compound; symmetry; case; method; remark; result
3C-SiC; F-43m; Sn atom occupying a C lattice site, charge q = 0, n_def = 1×10²⁰ cm⁻³; HSE06 (partly with r2SCAN force constants) + T-matrix and Boltzmann transport; "the same calculation in r2SCAN missed its lab check; may not be converged in the phonon mesh"; "phonon thermal conductivity kph at 300 K for a Casimir length of 20 nm 28.8 W/mK; phonon thermal conductivity kph at 300 K for a Casimir length of 100 nm 60.4 W/mK; phonon thermal conductivity kph at 300 K for a Casimir length of 1000 nm 93.7 W/mK"
β-Si3N4; -; Mg interstitial, q = +2, defect density 1×10²⁰ cm⁻³, without phonon-carrier scattering, orientational average; r2SCAN + T-matrix and Boltzmann transport; "this method missed its lab check on dopants that give free carriers; the defect's scattering is probably a little low; this method makes the pure crystal's conductivity far too high; rough, as an atom is too loosely held to be harmonic"; "phonon thermal conductivity kph at 300 K for a Casimir length of 20 nm 21.8 W/mK; phonon thermal conductivity kph at 300 K for a Casimir length of 100 nm 50.9 W/mK; phonon thermal conductivity kph at 300 K for a Casimir length of 1000 nm 100 W/mK"
zinc-blende AlAs; F-43m; Zr on Al's site, charge +1, no free-carrier scattering, 1e20 defects/cm³; PBEsol (partly with r2SCAN force constants) + T-matrix and Boltzmann transport; "the same calculation in r2SCAN missed its lab check on dopants that give free carriers; the defect's scattering is probably a little low"; "phonon thermal conductivity kph at 300 K for a Casimir length of 20 nm 5.83 W/mK; phonon thermal conductivity kph at 300 K for a Casimir length of 100 nm 11.0 W/mK; phonon thermal conductivity kph at 300 K for a Casimir length of 1000 nm 17.8 W/mK"
wurtzite GaN; P63mc; H on N's site, neutral, H relaxed off the site, like an interstitial beside a vacancy, 1e20 defects/cm³, averaged over directions; PBEsol (partly with r2SCAN force constants) + T-matrix and Boltzmann transport; "the same calculation in r2SCAN missed its lab check; from a small supercell, whose images affect the defect strongly"; "κ_lat at 300 K with the defects modeled as pure mass disorder 220 W/mK; phonon thermal conductivity at 300 K with defect-induced force-constant changes but no mass difference 73.8 W/mK"
rutile SnO2; P42/mnm; Al on Sn's site, charge -1, no free-carrier scattering, 1e20 defects/cm³; PBEsol (partly with r2SCAN force constants) + T-matrix and Boltzmann transport; "the same calculation in r2SCAN missed its lab check on dopants that give free carriers; the defect's scattering is probably a little low"; "κL (⊥ c, 300 K) 28.0 W/mK; κph(300 K) along c 39.0 W/mK"
alpha-Al2O3; R-3c; Na interstitial, q = +1, without phonon-carrier scattering, orientational average; PBEsol (partly with r2SCAN force constants) + T-matrix and Boltzmann transport; "the same calculation in r2SCAN missed its lab check on dopants that give free carriers; the defect's scattering is probably a little low"; "lattice thermal conductivity at 300 K for a defect concentration of 1 × 10¹⁷ cm⁻³ 36.5 W/mK; κph (T = 300 K, n_def = 1 × 10¹⁸ cm⁻³) 36.4 W/mK; lattice thermal conductivity at 300 K for a defect concentration of 1 × 10¹⁹ cm⁻³ 35.8 W/mK; κph (T = 300 K, N_def = 1 × 10²⁰ cm⁻³) 31.5 W/mK; lattice thermal conductivity at 300 K for a defect concentration of 1 × 10²¹ cm⁻³ 20.5 W/mK"
zinc-blende InP; F-43m; interstitial Si, charge +2, no free-carrier scattering, 1e20 defects/cm³; HSE06 (partly with r2SCAN force constants) + T-matrix and Boltzmann transport; "the same calculation in r2SCAN missed its lab check on dopants that give free carriers; the defect's scattering is probably a little low"; LTC at 300 K with the defect modelled as massless and altering only the interatomic force constants 29.7 W/mK
zinc-blende BN; -; Hf atom occupying a B lattice site, charge state +1, free-carrier scattering neglected; PBEsol (partly with r2SCAN force constants) + T-matrix and Boltzmann transport; "the same calculation in r2SCAN missed its lab check on dopants that give free carriers; the defect's scattering is probably a little low; from a small supercell, whose images affect the defect strongly"; "lattice thermal conductivity at 300 K for a defect concentration of 1 × 10¹⁷ cm⁻³ 864 W/mK; κph (T = 300 K, n_def = 1 × 10¹⁸ cm⁻³) 826 W/mK; lattice thermal conductivity at 300 K for a defect concentration of 1 × 10¹⁹ cm⁻³ 642 W/mK; κph (T = 300 K, N_def = 1 × 10²⁰ cm⁻³) 261 W/mK; lattice thermal conductivity at 300 K for a defect concentration of 1 × 10²¹ cm⁻³ 53.0 W/mK"
ZB InAs; -; Si atom occupying an As lattice site, defect charge -1, concentration 1e20 cm⁻³, carrier-phonon scattering not included; r2SCAN + T-matrix and Boltzmann transport; "this method missed its lab check on dopants that give free carriers; the defect's scattering is probably a little low; the host's gap nearly or wholly closes in this functional"; phonon thermal conductivity at 300 K with defect-induced force-constant changes but no mass difference 21.9 W/mK
MgO; Fm-3m; Nb on Mg's site, charge +3, no free-carrier scattering; r2SCAN + T-matrix and Boltzmann transport; "this method missed its lab check on dopants that give free carriers; the defect's scattering is probably a little low"; "lattice thermal conductivity at 300 K for a defect concentration of 1 × 10¹⁷ cm⁻³ 53.7 W/mK; κph (T = 300 K, n_def = 1 × 10¹⁸ cm⁻³) 53.5 W/mK; lattice thermal conductivity at 300 K for a defect concentration of 1 × 10¹⁹ cm⁻³ 50.8 W/mK; κph (T = 300 K, N_def = 1 × 10²⁰ cm⁻³) 37.2 W/mK; lattice thermal conductivity at 300 K for a defect concentration of 1 × 10²¹ cm⁻³ 17.0 W/mK"
wurtzite AlN; -; Gd atom occupying an Al lattice site, direction-averaged, at a neutral defect density of 1e20 cm^-3; HSE06 (partly with r2SCAN force constants) + T-matrix and Boltzmann transport; the same calculation in r2SCAN missed its lab check; "phonon thermal conductivity kph at 300 K for a Casimir length of 20 nm 28.7 W/mK; phonon thermal conductivity kph at 300 K for a Casimir length of 100 nm 57.6 W/mK; phonon thermal conductivity kph at 300 K for a Casimir length of 1000 nm 82.6 W/mK"
diamond cubic Si; Fd-3m; interstitial W, neutral, 1e20 defects/cm³; r2SCAN + T-matrix and Boltzmann transport; this method missed its lab check; "phonon thermal conductivity kph at 300 K for a Casimir length of 20 nm 10.9 W/mK; phonon thermal conductivity kph at 300 K for a Casimir length of 100 nm 17.7 W/mK; phonon thermal conductivity kph at 300 K for a Casimir length of 1000 nm 24.5 W/mK"